DFT results

At the HSE06 level, SrAg2Se2 (space group P-3m1) shows a single-crystal elastic constant C13 of 33.03 GPa, a single-crystal elastic constant C33 of 79.81 GPa, a single-crystal elastic constant C44 of 17.50 GPa, a Poisson's ratio (Hill) of 0.314, a longitudinal sound speed in the polycrystalline material of 3.565 km s⁻¹ and a polycrystalline transverse sound velocity of 1.855 km s⁻¹. At the PBEsol+SOC level, rhombohedral Pb₂GeSn (space group R3̄m) shows a density of states within about 0.2 eV of the Fermi energy of 0.177 states/eV per atom.